First-principles data

Formula  Symmetry  System  Functional  Result
GaAgCa₂N  No. 11  -  HSE06  D(E) averaged from about 0.2 eV below to about 0.2 eV above EF 0.251 states/eV per atom
CuLi₃Cl₄  No. 160  -  PBEsol  Debye temperature ΘD from the average sound velocity 240.6 K
ZnLi₂GeS₄  No. 5  -  DD-RSH-CAM  median optical transition energy E_med 8.329 eV
ordered Ge₀.₅Si₀.₅O₂(010)  No. 65  9.2 Å thick film  HSEsol  computed band-gap energy 4.1 eV